pristine Ru(0001), tetrakis(dimethylamido)hafnium adsorbed on a full inhibitor layer of diethyl sulfide (bound by Et2S → C2H5S* + C2H5*; 2.5 per nm²), less one molecule per cell,, 1.57 nm² cell
functional: transition-state theory on optB88-vdW//r2SCAN+rVV10
remark: not checked against measurements; with estimated vibrations
Arrhenius activation energy of molecular desorption (250 °C): 1.25 eV
log10 of the rate constant of molecular desorption in s⁻¹ (150 °C): 4.2
log10 of the rate constant of molecular desorption in s⁻¹ (250 °C): 7.1
log10 of the rate constant of molecular desorption in s⁻¹ (350 °C): 9.0

solid In(C5H10NOS)3 (C5H10NOS has SMILES CCN(CC)C(=O)[S-]), molecular crystal, space group P-1, 2 formula units per primitive cell
functional: r2SCAN-D4//rev-vdW-DF2
remark: the same calculation in rev-vdW-DF2 missed its lab check on differences between like compounds; melting and decomposition are ignored; this method overstates metal-organics' vapor pressures, on average over tenfold; a very soft mode may overstate the entropy and pressure
log10 of the vapor pressure in Pa (25 °C): -7.4
log10 of the vapor pressure in Pa (175 °C): 2.3
log10 of the vapor pressure in Pa (225 °C): 4.2
log10 of the vapor pressure in Pa (275 °C): 5.7
sublimation temperature at a vapor pressure of 1 Torr: 445 K